Simulation summary

According to GGA-PBEsol, Pb$_3$S$_2$Se [P$\bar{3}$m1] has a bulk modulus K of 58 GPa.